A substitutional bromine impurity at the sulfur site (BrS) in rhombohedral β-CuCNS (1 out of 8) was studied in HSE06 (remark: doubtful: it includes the strain energy of another functional's geometry), where its substitutional energy equals 3.62 eV. Within optB86b-vdW, a substitutional iridium impurity at the rhodium site (IrRh) in a sheet of RhSbS3 (1 out of 8) (remark: doubtful: it includes the strain energy of another functional's geometry) is found to have a substitutional energy of 0.38 eV. Within r²SCAN+SOC, a substitutional platinum impurity at the palladium site (PtPd) in SrPd2GeP (space group I4mm) (1 out of 10) (remark: doubtful: it includes the strain energy of another functional's geometry) is found to have a substitutional energy of 0.01 eV. Zr substituting for Mg (4-fold site) in Mg2Mo3O8 (space group P63mc) (1 in 4) was studied in LAK (remark: doubtful: it includes the strain energy of another functional's geometry), where its substitutional energy equals -0.03 eV. A substitutional vanadium impurity at the chromium site in MgCoCrS4 (space group Imma) (1 out of 4) was studied in SevenNet-l3i5 (machine-learned potential), where its substitutional energy equals -0.12 eV. A substitutional phosphorus impurity at the selenium site (PSe) in ordered CdS0.5Se0.5 (space group P-4m2) (1 out of 8) was studied in r²SCAN, where its substitutional energy equals 2.29 eV. Within r²SCAN, a substitutional zinc impurity at the gallium site (ZnGa) in LiCuGa2Se4 (space group I-42m) (1 out of 10) is found to have a substitutional energy of 0.47 eV. Within r²SCAN, a substitutional manganese impurity at the nickel site (MnNi) in Zr2NiAl8 (space group P4/mmm) (1 out of 4) (remark: doubtful) is found to have a substitutional energy of 1.15 eV. Within BEEF-vdW, a substitutional beryllium impurity at the zinc site (BeZn) in zinc orthosilicate-II (1 out of 8) (remark: doubtful: it includes the strain energy of another functional's geometry) is found to have a substitutional energy of -1.99 eV. Within BEEF-vdW, a substitutional hafnium impurity at the niobium site (HfNb) in TiNbGaC (space group P-6m2) (1 out of 8) is found to have a substitutional energy of -0.23 eV. Within LDA, Sb substituting for As in Ga4N3As (space group Pm) (1 in 4) (remark: doubtful: it includes the strain energy of another functional's geometry) is found to have a substitutional energy of 1.94 eV. A substitutional antimony impurity at the cadmium site (SbCd) (next to 4 Se) in Cd3Se2Te (space group P31m) (1 out of 18) was studied in r²SCAN, where its substitutional energy equals 2.53 eV.